Relaxed structures from a DFT study of these cases:
- MoCl5 adsorbed on a full inhibitor layer of butanal (bound by butanal + H* → C4H9O*; 3.0 per nm²) on hydroxylated monoclinic ZrO2(-111), with 4.5 bridging OH per nm²
- the reaction MoCl5 → MoCl4* + Cl* at a full inhibitor layer of butanal (bound by butanal + H* → C4H9O*; 3.0 per nm²) on hydroxylated monoclinic ZrO2(-111), with 4.5 bridging OH per nm²
- the reaction O-H* + MoCl5 → O-MoCl4* + HCl at a full inhibitor layer of butanal (bound by butanal + H* → C4H9O*; 3.0 per nm²) on hydroxylated monoclinic ZrO2(-111), with 4.5 bridging OH per nm²
- the reaction [C4H8O]H* + MoCl5 → [C4H8O]MoCl4* + HCl at a full inhibitor layer of butanal (bound by butanal + H* → C4H9O*; 3.0 per nm²) on hydroxylated monoclinic ZrO2(-111), with 4.5 bridging OH per nm²
- MoCl5 adsorbed on a full inhibitor layer of butanal (bound by butanal + H* → C4H9O*; 3.0 per nm²), less one molecule per cell, on hydroxylated monoclinic ZrO2(-111), with 4.5 bridging OH per nm²
- the reaction MoCl5 → MoCl4* + Cl* at a full inhibitor layer of butanal (bound by butanal + H* → C4H9O*; 3.0 per nm²), less one molecule per cell, on hydroxylated monoclinic ZrO2(-111), with 4.5 bridging OH per nm²
- the reaction [C4H8O]H* + MoCl5 → [C4H8O]MoCl4* + HCl at a full inhibitor layer of butanal (bound by butanal + H* → C4H9O*; 3.0 per nm²), less one molecule per cell, on hydroxylated monoclinic ZrO2(-111), with 4.5 bridging OH per nm²
- the reaction O-H* + MoCl5 → O-MoCl4* + HCl at a full inhibitor layer of butanal (bound by butanal + H* → C4H9O*; 3.0 per nm²), less one molecule per cell, on hydroxylated monoclinic ZrO2(-111), with 4.5 bridging OH per nm²

They can include metastable forms and reference structures, such as a clean host or a free molecule. Learned potentials proposed many of the starting structures, and made any amorphous part.

A slab (C12H36O81Zr36), relaxed in r2SCAN+rVV10 with the first 45 atoms held:
165
Lattice="11.9703 0 0 -4.9808 11.1149 0 0 0 27.5" pbc="T T F"
H 0.136 2.003 6.001
H 6.455 5.707 6.001
H 0.808 9.414 6
H 7.439 2.711 6.131
H 1.79 6.416 6.131
H -3.862 10.115 6.135
O -0.314 2.757 6.399
O 6.005 6.461 6.4
O 0.357 10.167 6.4
O 7.946 3.331 6.665
O 2.297 7.037 6.664
O -3.355 10.739 6.665
O 10.665 0.424 7.316
O 5.014 4.129 7.315
O -0.636 7.834 7.316
O 4.149 0.677 7.63
O 8.146 0.699 7.563
Zr 9.684 2.355 7.648
O -1.501 4.382 7.631
O 2.496 4.404 7.561
Zr 4.033 6.059 7.648
O -3.155 8.109 7.562
O 4.819 8.087 7.63
Zr -1.617 9.764 7.647
Zr 3.741 2.632 8.046
Zr -1.91 6.337 8.046
Zr 4.411 10.042 8.046
Zr 6.226 0.108 8.101
Zr 0.575 3.813 8.1
Zr 6.894 7.518 8.101
O 1.751 2.014 8.175
O 8.07 5.719 8.178
O 2.42 9.424 8.178
Zr 0.501 0.4 8.405
Zr 6.821 4.106 8.405
Zr 1.17 7.811 8.405
O 5.89 2.14 8.743
O 0.24 5.845 8.743
O 6.559 9.55 8.743
O -0.659 2.231 9.026
O 5.661 5.936 9.027
O 0.01 9.641 9.027
O 8.57 3.07 9.241
O 2.919 6.775 9.241
O -2.731 10.48 9.241
O 3.793 3.027 9.985
O -1.846 6.731 9.984
O 4.474 10.432 9.985
O 6.672 0.181 10.309
O 1.037 3.888 10.311
O 7.349 7.598 10.309
O 0.248 0.317 10.539
O 6.563 4.025 10.54
O 0.917 7.727 10.543
Zr -0.087 5.733 10.849
Zr 5.54 2.041 10.866
Zr 6.225 9.441 10.854
O 4.242 0.459 11.044
O -1.399 4.169 11.024
O 4.915 7.876 11.038
Zr -0.262 2.329 11.136
Zr 6.054 6.034 11.16
Zr 0.403 9.742 11.155
Zr 8.62 3.547 11.253
Zr 2.97 7.252 11.264
Zr -2.68 10.953 11.268
O 9.759 1.733 11.428
O 4.103 5.444 11.441
O -1.553 9.142 11.431
Zr 8.425 0.167 11.568
Zr 2.789 3.864 11.6
Zr -2.876 7.574 11.575
O 1.795 1.858 11.899
O 8.139 5.572 11.86
O 2.475 9.28 11.879
O 7.308 1.987 12.05
O 1.659 5.7 12.081
O -3.999 9.403 12.079
O 4.504 2.892 12.45
O -1.114 6.611 12.442
O 5.209 10.327 12.452
O -0.188 2.843 13.153
O 6.162 6.563 13.16
O 0.473 10.206 13.175
O 8.991 3.642 13.439
O 3.321 7.389 13.491
O -2.336 11.057 13.499
O 8.123 0.091 13.68
O 2.452 3.768 13.725
O -3.195 7.457 13.697
Zr 1.543 1.773 14.041
O 6.552 3.912 14.016
Zr 7.872 5.458 13.994
Zr 2.197 9.2 14.025
O 0.233 0.218 14.262
Zr 7.707 2.096 14.316
O 0.917 7.608 14.271
Zr 4.577 3.328 14.446
Zr 2.088 5.785 14.368
Zr -1.075 6.996 14.384
Zr -3.568 9.47 14.358
Zr 5.234 10.756 14.394
O 5.748 1.483 14.621
Zr -1.242 3.581 14.67
O 0.118 5.195 14.69
Zr 5.068 7.326 14.7
O 6.422 8.912 14.705
Zr -0.582 11.007 14.738
O 4.167 5.337 14.814
O 9.787 1.642 14.948
O -1.498 8.983 14.858
O -2.341 5.427 15.147
O 3.29 1.771 15.173
O 3.959 9.239 15.162
O 0.426 2.645 15.75
O 6.72 6.19 15.733
O 1.123 10.032 15.712
H 0.954 3.29 16.234
O 7.674 2.718 16.259
H 5.877 4.671 16.363
O 2.184 6.175 16.39
H 7.196 6.666 16.422
O -3.479 9.934 16.356
H 1.585 10.477 16.429
O 5.574 3.757 16.569
O 4.207 7.257 16.847
H 3.784 8.133 16.838
H 3.071 0.674 16.929
O -1.457 10.927 16.924
H 5.476 1.363 17.222
C 6.726 3.073 17.17
H 0.52 7.795 17.199
H -1.867 8.983 17.184
H 3.796 5.343 17.336
C 3.197 6.26 17.288
C -2.464 9.897 17.255
H 7.802 0.546 17.56
C 6.151 1.873 17.911
H 7.151 3.807 17.872
H -3.291 7.398 17.919
H 2.561 8.783 18.243
C 0.557 7.995 18.27
C 7.213 0.904 18.415
H 0.082 8.963 18.446
H 7.061 9.268 18.361
H 1.6 0.023 18.727
H 5.54 2.238 18.743
C 2.726 6.663 18.68
C -2.972 10.123 18.667
H -0.027 7.228 18.787
C 1.996 8.004 18.773
H 6.713 0.034 18.854
C 8.373 7.661 18.937
H 8.753 2.322 18.98
H 2.069 5.864 19.039
C -4.059 9.112 19.03
H 7.576 6.975 19.232
H 3.607 6.672 19.329
C 8.17 1.517 19.431
H -2.129 10.057 19.363
H -2.737 7.472 19.584
H 8.873 0.773 19.811
H 2.005 8.319 19.821
H 7.561 9.317 20.045
H 7.624 1.929 20.283

A slab (C12H36O81Zr36), relaxed in r2SCAN+rVV10 with the first 45 atoms held:
165
Lattice="11.9703 0 0 -4.9808 11.1149 0 0 0 27.5" pbc="T T F"
H 0.136 2.003 6.001
H 6.455 5.707 6.001
H 0.808 9.414 6
H 7.439 2.711 6.131
H 1.79 6.416 6.131
H -3.862 10.115 6.135
O -0.314 2.757 6.399
O 6.005 6.461 6.4
O 0.357 10.167 6.4
O 7.946 3.331 6.665
O 2.297 7.037 6.664
O -3.355 10.739 6.665
O 10.665 0.424 7.316
O 5.014 4.129 7.315
O -0.636 7.834 7.316
O 4.149 0.677 7.63
O 8.146 0.699 7.563
Zr 9.684 2.355 7.648
O -1.501 4.382 7.631
O 2.496 4.404 7.561
Zr 4.033 6.059 7.648
O -3.155 8.109 7.562
O 4.819 8.087 7.63
Zr -1.617 9.764 7.647
Zr 3.741 2.632 8.046
Zr -1.91 6.337 8.046
Zr 4.411 10.042 8.046
Zr 6.226 0.108 8.101
Zr 0.575 3.813 8.1
Zr 6.894 7.518 8.101
O 1.751 2.014 8.175
O 8.07 5.719 8.178
O 2.42 9.424 8.178
Zr 0.501 0.4 8.405
Zr 6.821 4.106 8.405
Zr 1.17 7.811 8.405
O 5.89 2.14 8.743
O 0.24 5.845 8.743
O 6.559 9.55 8.743
O -0.659 2.231 9.026
O 5.661 5.936 9.027
O 0.01 9.641 9.027
O 8.57 3.07 9.241
O 2.919 6.775 9.241
O -2.731 10.48 9.241
O 3.794 3.034 9.984
O -1.845 6.738 9.982
O 4.477 10.439 9.982
O 6.673 0.184 10.306
O 1.037 3.891 10.31
O 7.35 7.601 10.311
O 0.249 0.318 10.54
O 6.563 4.027 10.54
O 0.914 7.727 10.544
Zr -0.088 5.733 10.848
Zr 5.539 2.044 10.867
Zr 6.226 9.441 10.851
O 4.239 0.461 11.027
O -1.404 4.169 11.009
O 4.915 7.876 11.025
Zr -0.263 2.333 11.135
Zr 6.052 6.036 11.162
Zr 0.403 9.744 11.153
Zr 8.619 3.549 11.255
Zr 2.97 7.256 11.265
Zr -2.679 10.959 11.267
O 9.764 1.733 11.444
O -1.551 9.144 11.446
O 4.106 5.445 11.45
Zr 8.422 0.167 11.565
Zr 2.789 3.866 11.601
Zr -2.877 7.574 11.575
O 1.794 1.864 11.896
O 8.135 5.574 11.865
O 2.473 9.285 11.872
O 7.31 1.988 12.049
O 1.658 5.7 12.084
O -4 9.407 12.089
O -1.133 6.59 12.437
O 5.202 10.309 12.445
O 4.499 2.886 12.452
O -0.162 2.897 13.143
O 6.163 6.586 13.165
O 0.491 10.253 13.164
O 8.998 3.641 13.444
O 3.326 7.392 13.471
O -2.324 11.069 13.483
O 8.129 0.092 13.678
O 2.462 3.778 13.727
O -3.193 7.471 13.697
Zr 1.559 1.789 14.038
O 6.544 3.924 13.988
Zr 7.871 5.461 14.001
Zr 2.2 9.2 14.02
O 0.226 0.23 14.207
O 0.892 7.621 14.18
Zr 7.711 2.097 14.316
Zr -3.566 9.494 14.345
Zr 2.082 5.805 14.358
Zr -1.083 7.004 14.373
Zr 5.234 10.753 14.38
Zr 4.583 3.337 14.451
O 5.762 1.495 14.628
Zr -1.232 3.594 14.662
O 0.129 5.209 14.716
Zr 5.065 7.327 14.709
Zr -0.575 11.022 14.728
O 6.449 8.925 14.763
O 4.149 5.351 14.856
O -1.51 8.986 14.895
O 9.8 1.633 14.96
O -2.338 5.441 15.141
O 3.978 9.223 15.135
O 3.308 1.771 15.161
O 0.385 2.6 15.743
O 6.713 6.182 15.728
O 1.137 10.059 15.695
H 0.097 1.83 16.247
O 7.715 2.814 16.222
O 2.243 6.57 16.278
O -3.409 10.248 16.283
H 5.837 4.687 16.367
H 7.165 6.64 16.445
H 1 9.501 16.466
O 5.575 3.76 16.568
H 3.968 8.268 16.847
O 4.328 7.366 16.937
H 3.295 0.766 16.97
O -1.323 10.977 16.979
C 6.771 3.135 17.153
H -1.968 9.091 17.174
C -2.457 10.07 17.234
H 5.661 1.33 17.255
H 3.656 5.499 17.318
C 3.176 6.482 17.26
H 7.95 0.613 17.565
H 8.376 7.698 17.729
H 7.176 3.901 17.832
C 6.291 1.918 17.925
H 0.964 8.035 17.869
H 2.405 9.005 18.169
H 6.949 9.698 18.201
C 7.433 1.042 18.429
C 2.604 6.893 18.611
C 1.795 8.184 18.568
C -3.013 10.314 18.625
H 1.675 0.253 18.704
H 8.962 2.549 18.741
C 8.042 7.931 18.745
H 5.665 2.26 18.756
H 1.957 6.076 18.946
C 7.746 9.42 18.896
H 7.003 0.203 18.984
H 7.154 7.331 18.953
C 8.436 1.779 19.309
H 3.423 6.971 19.332
H -3.134 7.606 19.422
H -2.222 10.131 19.36
H 9.186 1.095 19.71
C 1.251 8.583 19.933
H 0.641 9.486 19.87
H 7.375 9.617 19.905
H 7.941 2.264 20.155
H 0.63 7.787 20.351
H 2.061 8.776 20.641

A slab (C12H36O81Zr36), relaxed in r2SCAN+rVV10 with the first 45 atoms held:
165
Lattice="11.9703 0 0 -4.9808 11.1149 0 0 0 27.5" pbc="T T F"
H 0.136 2.003 6.001
H 6.455 5.707 6.001
H 0.808 9.414 6
H 7.439 2.711 6.131
H 1.79 6.416 6.131
H -3.862 10.115 6.135
O -0.314 2.757 6.399
O 6.005 6.461 6.4
O 0.357 10.167 6.4
O 7.946 3.331 6.665
O 2.297 7.037 6.664
O -3.355 10.739 6.665
O 10.665 0.424 7.316
O 5.014 4.129 7.315
O -0.636 7.834 7.316
O 4.149 0.677 7.63
O 8.146 0.699 7.563
Zr 9.684 2.355 7.648
O -1.501 4.382 7.631
O 2.496 4.404 7.561
Zr 4.033 6.059 7.648
O -3.155 8.109 7.562
O 4.819 8.087 7.63
Zr -1.617 9.764 7.647
Zr 3.741 2.632 8.046
Zr -1.91 6.337 8.046
Zr 4.411 10.042 8.046
Zr 6.226 0.108 8.101
Zr 0.575 3.813 8.1
Zr 6.894 7.518 8.101
O 1.751 2.014 8.175
O 8.07 5.719 8.178
O 2.42 9.424 8.178
Zr 0.501 0.4 8.405
Zr 6.821 4.106 8.405
Zr 1.17 7.811 8.405
O 5.89 2.14 8.743
O 0.24 5.845 8.743
O 6.559 9.55 8.743
O -0.659 2.231 9.026
O 5.661 5.936 9.027
O 0.01 9.641 9.027
O 8.57 3.07 9.241
O 2.919 6.775 9.241
O -2.731 10.48 9.241
O 3.795 3.039 9.983
O -1.84 6.749 9.978
O 4.478 10.444 9.98
O 6.671 0.189 10.304
O 1.036 3.895 10.302
O 7.353 7.588 10.307
O 0.243 0.316 10.539
O 6.569 4.027 10.542
O 0.917 7.732 10.544
Zr -0.089 5.735 10.845
Zr 6.234 9.429 10.836
Zr 5.535 2.047 10.864
O 4.233 0.468 11.023
O -1.408 4.171 10.994
O 4.918 7.868 11.01
Zr -0.251 2.329 11.13
Zr 6.047 6.024 11.165
Zr 0.396 9.75 11.153
Zr 8.632 3.543 11.268
Zr 2.973 7.26 11.256
Zr -2.69 10.987 11.292
O 9.771 1.725 11.462
O 4.101 5.446 11.452
O -1.549 9.152 11.467
Zr 8.419 0.171 11.56
Zr 2.775 3.851 11.603
Zr -2.874 7.58 11.563
O 1.779 1.879 11.904
O 8.151 5.561 11.879
O 2.473 9.299 11.875
O 7.3 1.99 12.05
O 1.657 5.705 12.079
O -4.003 9.406 12.07
O -1.138 6.587 12.43
O 5.182 10.258 12.43
O 4.499 2.9 12.451
O -0.181 2.944 13.113
O 6.171 6.567 13.169
O 0.506 10.297 13.157
O 9.009 3.595 13.51
O 3.346 7.4 13.452
O -2.34 11.064 13.5
O 8.187 0.137 13.686
O 2.465 3.813 13.729
O -3.187 7.485 13.689
O 6.54 3.935 14.021
Zr 7.905 5.456 14.006
Zr 2.193 9.223 14.017
O 0.899 7.667 14.118
O 0.192 0.208 14.162
Zr 1.447 1.867 14.17
Zr 7.632 2.12 14.313
Zr 2.11 5.847 14.325
Zr -3.553 9.5 14.328
Zr 5.27 10.649 14.349
Zr 4.542 3.343 14.445
Zr -1.084 7.056 14.357
O 5.724 1.519 14.593
Zr -1.085 3.699 14.703
O 0.152 5.32 14.712
Zr 5.066 7.294 14.706
O 6.438 8.907 14.72
Zr -0.61 11.036 14.711
O 4.146 5.363 14.876
O -1.497 9.014 14.89
O 3.978 9.201 15.14
O 9.747 1.577 15.2
O 3.293 1.797 15.179
O -2.319 5.497 15.158
O 0.341 2.67 15.627
O 6.736 6.173 15.73
O 1.133 10.097 15.678
H 9.595 1.625 16.153
O 2.265 6.692 16.226
O 7.672 2.693 16.289
H 5.901 4.663 16.35
O -3.456 10.138 16.286
H 7.184 6.636 16.445
H 1.028 9.56 16.47
O 5.584 3.753 16.558
H 4.034 8.285 16.843
H 3.191 0.75 16.927
O -1.398 10.972 16.949
O 4.365 7.373 16.955
H 5.56 1.281 17.228
C 6.703 3.065 17.194
C 3.166 6.541 17.233
H -1.972 9.069 17.211
C -2.495 10.033 17.238
H 3.596 5.535 17.28
H 8.383 7.652 17.831
C 6.149 1.864 17.938
H 7.128 3.8 17.898
H 0.989 8.169 17.861
H 2.482 9.068 18.122
H 7.01 1.242 18.201
H 3.453 2.59 18.197
H 6.92 9.651 18.209
C 1.839 8.282 18.543
C 2.585 6.952 18.578
C -3.058 10.314 18.62
H 1.61 0.249 18.655
H 4.297 4.014 18.768
C 8.033 7.922 18.832
H 1.895 6.161 18.889
C 7.715 9.412 18.92
C 4.07 2.977 19.013
H 7.151 7.318 19.054
C 5.341 2.154 19.201
H 3.393 6.981 19.316
H -2.266 10.174 19.363
H -3.147 7.636 19.532
H 5.075 1.189 19.643
H 5.986 2.652 19.935
H 3.467 2.968 19.924
C 1.344 8.723 19.912
H 7.333 9.644 19.918
H 0.792 9.663 19.85
H 0.679 7.971 20.346
H 2.176 8.867 20.605

A slab (C12Cl5H36MoO81Zr36, net moment 1 μB), relaxed in r2SCAN+rVV10 with the first 45 atoms held:
171
Lattice="11.9703 0 0 -4.9808 11.1149 0 0 0 27.5" pbc="T T F"
H 0.136 2.003 6.001
H 6.455 5.707 6.001
H 0.808 9.414 6
H 7.439 2.711 6.131
H 1.79 6.416 6.131
H -3.862 10.115 6.135
O -0.314 2.757 6.399
O 6.005 6.461 6.4
O 0.357 10.167 6.4
O 7.946 3.331 6.665
O 2.297 7.037 6.664
O -3.355 10.739 6.665
O 10.665 0.424 7.316
O 5.014 4.129 7.315
O -0.636 7.834 7.316
O 4.149 0.677 7.63
O 8.146 0.699 7.563
Zr 9.684 2.355 7.648
O -1.501 4.382 7.631
O 2.496 4.404 7.561
Zr 4.033 6.059 7.648
O -3.155 8.109 7.562
O 4.819 8.087 7.63
Zr -1.617 9.764 7.647
Zr 3.741 2.632 8.046
Zr -1.91 6.337 8.046
Zr 4.411 10.042 8.046
Zr 6.226 0.108 8.101
Zr 0.575 3.813 8.1
Zr 6.894 7.518 8.101
O 1.751 2.014 8.175
O 8.07 5.719 8.178
O 2.42 9.424 8.178
Zr 0.501 0.4 8.405
Zr 6.821 4.106 8.405
Zr 1.17 7.811 8.405
O 5.89 2.14 8.743
O 0.24 5.845 8.743
O 6.559 9.55 8.743
O -0.659 2.231 9.026
O 5.661 5.936 9.027
O 0.01 9.641 9.027
O 8.57 3.07 9.241
O 2.919 6.775 9.241
O -2.731 10.48 9.241
O 3.789 3.038 9.978
O -1.845 6.72 9.987
O 4.478 10.444 9.98
O 6.675 0.178 10.304
O 1.022 3.893 10.323
O 7.356 7.593 10.305
O 0.243 0.324 10.541
O 6.565 4.023 10.538
O 0.919 7.734 10.545
Zr 6.234 9.43 10.837
Zr 5.535 2.044 10.858
Zr -0.094 5.747 10.867
O 4.24 0.466 11.019
O 4.914 7.873 10.998
O -1.396 4.16 11.076
Zr 6.052 6.033 11.146
Zr -0.266 2.337 11.178
Zr 0.402 9.748 11.157
Zr -2.683 10.966 11.249
Zr 8.623 3.529 11.262
Zr 2.972 7.262 11.262
O 4.104 5.451 11.436
O -1.554 9.152 11.424
O 9.768 1.716 11.452
Zr 8.42 0.154 11.563
Zr 2.784 3.88 11.592
Zr -2.859 7.578 11.577
O 1.784 1.878 11.891
O 8.148 5.555 11.858
O 2.476 9.293 11.886
O 7.306 1.978 12.038
O 1.659 5.708 12.085
O -3.998 9.408 12.064
O 4.493 2.901 12.427
O 5.18 10.246 12.435
O -1.111 6.636 12.455
O 6.162 6.592 13.139
O 0.491 10.241 13.169
O -0.205 2.812 13.265
O -2.322 11.066 13.43
O 9.009 3.572 13.502
O 3.318 7.381 13.456
O 8.198 0.129 13.699
O 2.447 3.769 13.718
O -3.197 7.5 13.682
Zr 1.575 1.743 14.018
O 6.536 3.905 13.972
Zr 7.847 5.467 13.962
Zr 2.191 9.192 14.034
O 0.186 0.224 14.075
O 0.899 7.63 14.214
Zr 7.621 2.093 14.311
Zr -3.569 9.509 14.305
Zr 4.55 3.326 14.422
Zr 2.094 5.817 14.366
Zr -1.098 7.065 14.432
Zr 5.27 10.652 14.354
O 5.73 1.48 14.537
Zr -1.234 3.734 14.742
O 0.113 5.229 14.667
Zr 5.053 7.297 14.707
O 6.448 8.922 14.74
Zr -0.614 10.999 14.736
O 4.154 5.338 14.806
O -1.532 9.034 14.881
O -2.37 5.494 15.034
O 3.335 1.742 15.115
O 3.989 9.183 15.118
O 9.792 1.591 15.229
O 6.72 6.157 15.664
O 1.142 10.083 15.688
O -3.402 10.493 16.1
H 9.584 1.645 16.174
O 2.36 6.623 16.248
O 7.615 2.631 16.274
Cl 0.634 2.655 16.254
H 5.882 4.629 16.334
O 5.544 3.723 16.518
H 7.174 6.479 16.458
H 1.005 9.559 16.485
O 4.49 7.27 16.926
H 5.733 1.109 16.985
O 10.122 3.913 17.046
O -1.293 10.873 16.999
H 4.21 8.191 17.054
H 3.624 0.701 17.217
C 6.628 2.987 17.17
H 3.709 5.427 17.234
C 3.291 6.439 17.231
C -2.654 10.323 17.225
Cl -0.753 6.905 17.369
H -2.453 9.268 17.441
H 11.741 0.304 17.637
H 6.893 8.94 17.711
C 6.003 1.766 17.811
H 7.042 3.675 17.919
H 1.524 8.414 17.972
H 1.96 1.011 18.315
H 5.091 2.074 18.332
Mo -1.833 4.981 18.349
Cl 8.25 6.374 18.419
C -3.259 11.059 18.418
H 7.978 1.298 18.541
C -4.778 10.933 18.517
C 2.796 6.823 18.607
H 3.091 8.98 18.554
C 6.682 9.504 18.623
H 1.878 11.07 18.599
C 2.288 8.252 18.738
C 6.941 1.031 18.773
H 1.98 6.139 18.845
H 5.6 9.489 18.782
H 3.601 6.636 19.326
H -2.776 10.701 19.332
H -0.128 0.399 19.384
Cl 0.101 4.649 19.535
H 7.141 8.969 19.457
Cl 9.083 3.774 20.014
C 1.686 8.504 20.114
C 6.639 1.335 20.235
H 1.314 9.524 20.214
H 0.853 7.82 20.29
H 6.658 2.409 20.424
H 5.646 0.966 20.507
H 7.366 0.869 20.902
H 2.425 8.337 20.901

A slab (C12H36O81Zr36), relaxed in r2SCAN+rVV10 with the first 45 atoms held:
165
Lattice="11.9703 0 0 -4.9808 11.1149 0 0 0 27.5" pbc="T T F"
H 0.136 2.003 6.001
H 6.455 5.707 6.001
H 0.808 9.414 6
H 7.439 2.711 6.131
H 1.79 6.416 6.131
H -3.862 10.115 6.135
O -0.314 2.757 6.399
O 6.005 6.461 6.4
O 0.357 10.167 6.4
O 7.946 3.331 6.665
O 2.297 7.037 6.664
O -3.355 10.739 6.665
O 10.665 0.424 7.316
O 5.014 4.129 7.315
O -0.636 7.834 7.316
O 4.149 0.677 7.63
O 8.146 0.699 7.563
Zr 9.684 2.355 7.648
O -1.501 4.382 7.631
O 2.496 4.404 7.561
Zr 4.033 6.059 7.648
O -3.155 8.109 7.562
O 4.819 8.087 7.63
Zr -1.617 9.764 7.647
Zr 3.741 2.632 8.046
Zr -1.91 6.337 8.046
Zr 4.411 10.042 8.046
Zr 6.226 0.108 8.101
Zr 0.575 3.813 8.1
Zr 6.894 7.518 8.101
O 1.751 2.014 8.175
O 8.07 5.719 8.178
O 2.42 9.424 8.178
Zr 0.501 0.4 8.405
Zr 6.821 4.106 8.405
Zr 1.17 7.811 8.405
O 5.89 2.14 8.743
O 0.24 5.845 8.743
O 6.559 9.55 8.743
O -0.659 2.231 9.026
O 5.661 5.936 9.027
O 0.01 9.641 9.027
O 8.57 3.07 9.241
O 2.919 6.775 9.241
O -2.731 10.48 9.241
O 3.795 3.037 9.984
O -1.843 6.738 9.983
O 4.477 10.442 9.981
O 6.673 0.183 10.305
O 1.038 3.893 10.31
O 7.351 7.601 10.31
O 0.249 0.319 10.54
O 6.563 4.027 10.54
O 0.915 7.727 10.545
Zr -0.086 5.733 10.849
Zr 5.54 2.045 10.866
Zr 6.225 9.442 10.85
O 4.24 0.462 11.023
O -1.404 4.169 11.007
O 4.914 7.876 11.02
Zr -0.262 2.333 11.137
Zr 6.052 6.036 11.159
Zr 0.402 9.745 11.153
Zr 8.621 3.548 11.255
Zr 2.97 7.258 11.265
Zr -2.678 10.963 11.266
O 9.767 1.731 11.449
O -1.551 9.144 11.445
O 4.106 5.448 11.451
Zr 8.421 0.166 11.564
Zr 2.789 3.868 11.601
Zr -2.875 7.574 11.572
O 1.795 1.869 11.894
O 8.138 5.573 11.861
O 2.471 9.286 11.874
O 7.311 1.987 12.047
O 1.658 5.702 12.089
O -3.999 9.407 12.086
O -1.127 6.591 12.441
O 5.191 10.296 12.444
O 4.5 2.889 12.45
O -0.156 2.913 13.142
O 6.167 6.592 13.16
O 0.488 10.25 13.163
O 9.001 3.641 13.445
O 3.323 7.395 13.47
O -2.316 11.073 13.473
O 8.129 0.093 13.682
O 2.463 3.78 13.731
O -3.189 7.473 13.694
Zr 1.561 1.788 14.038
O 6.549 3.923 13.99
Zr 7.875 5.463 13.996
Zr 2.201 9.203 14.024
O 0.216 0.234 14.149
O 0.892 7.625 14.2
Zr 7.712 2.098 14.321
Zr -3.568 9.502 14.327
Zr 4.584 3.339 14.447
Zr 2.085 5.81 14.365
Zr -1.085 7.007 14.379
Zr 5.234 10.757 14.375
O 5.762 1.491 14.621
Zr -1.228 3.595 14.663
O 0.133 5.215 14.736
Zr 5.068 7.33 14.701
Zr -0.577 11.023 14.727
O 4.152 5.354 14.846
O 6.456 8.932 14.77
O -1.521 8.989 14.911
O 9.804 1.635 14.961
O -2.339 5.44 15.14
O 3.983 9.221 15.134
O 3.312 1.774 15.159
O 0.391 2.592 15.739
O 6.718 6.179 15.72
O 1.129 10.054 15.702
O 7.7 2.783 16.234
O -3.416 10.362 16.224
H 0.119 1.827 16.259
O 2.276 6.596 16.285
H 5.857 4.69 16.354
H 7.161 6.63 16.446
H 0.922 9.447 16.42
O 5.576 3.769 16.562
O 4.377 7.347 16.933
H 4.016 8.251 16.87
H 3.317 0.802 16.968
O -1.332 11.001 16.996
H 5.592 1.35 17.238
C 6.754 3.119 17.157
H -2.064 9.145 17.174
C -2.509 10.145 17.213
H 3.695 5.473 17.264
C 3.223 6.462 17.25
H 0.382 7.7 17.369
H 7.843 0.547 17.576
H 8.224 7.831 17.681
H 7.168 3.875 17.842
C 6.231 1.913 17.919
H 2.511 8.917 18.064
H 6.851 9.892 18.051
C 7.331 0.994 18.435
C 0.524 8.135 18.363
H 0.07 9.129 18.392
H 1.624 0.371 18.643
C 2.711 6.831 18.636
C -3.112 10.419 18.579
H 5.605 2.273 18.742
C 7.826 8.083 18.67
C 2.009 8.189 18.716
H 8.906 2.443 18.776
H 6.896 7.529 18.809
C 7.594 9.585 18.792
H 2.021 6.04 18.946
H 6.858 0.168 18.977
H -0.019 7.502 19.07
C 8.348 1.687 19.333
H 3.565 6.796 19.318
H -2.365 10.201 19.349
H -3.419 7.724 19.405
H 9.071 0.974 19.734
H 2.118 8.59 19.727
H 7.176 9.811 19.778
H 7.863 2.181 20.179
